Simulation summary

Task: estimate the GGA-PBEsol result for the (001) face of cubic PdBiAs (P2₁3, #198) (12.7 Å film).
Answer: surface energy 0.7 J/m2

Q: What does r2SCAN+D3(BJ) give for sulfur at the bromine position in orthorhombic TaCl₃Br (Immm, #71) (1 in 8)?
A: The net spin moment of the cell is 1 μB and the largest spin moment on one atom is 0.281 μB.

Q: What does PET-OMat-S (machine-learned potential) give for the (11-20) surface of YMnC2 (P63/mmc) (8.4 Å film)?
A: The surface energy is 1.7 J/m2.

Task: estimate the GGA-PBEsol result for phosphorus at the selenium position in cubic Sc₄As₃Se (Pm3̄m, #221) (1 in 4).
Answer: substitution energy 0.3 eV